Computed values

Compound	Symmetry	Method	Result
Bi2Au7	R-3m	r2SCAN meta-GGA	nearest neighbours (Au–Au) 2.78 Å; nearest neighbours (Au–Bi) 3.18 Å
WTa2Ge6	C222	r2SCAN meta-GGA	nearest neighbours (Ge–Ge) 2.63 Å; nearest neighbours (W–Ge) 2.64 Å; nearest neighbours (Ta–Ge) 2.66 Å
NbSc2N3	Pnma	r2SCAN meta-GGA	nearest neighbours (Nb–N) 2.20 Å; nearest neighbours (Sc–N) 2.22 Å
NiLa4B14	P4/mnc	r2SCAN meta-GGA	nearest neighbours (B–B) 1.77 Å; nearest neighbours (Ni–B) 2.29 Å; nearest neighbours (La–B) 2.78 Å
Pd15ScLa4	P4/mmm	r2SCAN meta-GGA	nearest neighbours (Pd–Pd) 2.79 Å; nearest neighbours (Sc–Pd) 2.79 Å; nearest neighbours (La–Pd) 2.95 Å
Au2NiLa2	C2/m	r2SCAN meta-GGA	nearest neighbours (Ni–Au) 2.58 Å; nearest neighbours (La–Ni) 2.94 Å
Al5IrSc6	Cmmm	r2SCAN meta-GGA	nearest neighbours (Sc–Ir) 2.82 Å; nearest neighbours (Sc–Al) 2.86 Å
Zn8Pd4La	I4/mmm	r2SCAN meta-GGA	nearest neighbours (Pd–Zn) 2.59 Å; nearest neighbours (Zn–Zn) 2.59 Å; nearest neighbours (La–Zn) 3.10 Å
YCsGeS4	P2_1/m	r2SCAN+rVV10	nearest neighbours (Ge–S) 2.18 Å; nearest neighbours (Y–S) 2.74 Å; nearest neighbours (Cs–S) 3.36 Å
Sn2ZnHf6	P-62m	r2SCAN meta-GGA	nearest neighbours (Hf–Zn) 2.66 Å; nearest neighbours (Hf–Sn) 2.95 Å
V4C3	R-3m	r2SCAN meta-GGA	nearest neighbours (V–C) 1.98 Å
Mo6AuTe6	C2/m	r2SCAN+rVV10	nearest neighbours (Mo–Mo) 2.63 Å; nearest neighbours (Au–Te) 2.72 Å; nearest neighbours (Mo–Te) 2.78 Å